DD-r2SCAN predicts that a nitrogen antisite on the silicon site in beta-Si3N4 (space group P63/m, hexagonal) (net magnetization 1 μB (q = -4), 0 μB (q = -5)) (remark: one charge is never the lowest (negative U); the same atoms are lower as another defect; an unsure charge correction; such values missed their lab check) has a FWHM at 0 K of the luminescence from hole capture by a centre of charge -5 of 0.43 eV.
DD-r2SCAN predicts that interstitial H in wurtzite GaN (space group P63mc) (net spin 1 μB at charge 0 and 0 μB at charge -1) (remark: one charge is never the lowest (negative U); such values missed their lab check) has a FWHM at 0 K of the luminescence from hole capture by a centre of charge -1 of 0.45 eV.
HISS predicts that a carbon interstitial in baddeleyite-type HfO2 (net magnetization 1 μB (q = +1), 0 μB (q = 0)) (remark: the host also self-traps holes; such values missed their lab check) has a FWHM at 0 K of the luminescence from hole capture by a centre of charge 0 of 0.64 eV.
r2SCAN gives the zinc–carbon complex (Zn_Si–C_Si) in diamond cubic Si (space group Fd-3m, cubic) (net magnetization 1 μB (q = -1), 0 μB (q = -2)) (remark: such values missed their lab check) a FWHM at 0 K of the luminescence from electron capture by a centre of charge -1 of 0.13 eV and a FWHM at 0 K of the luminescence from hole capture by a centre of charge -2 of 0.06 eV.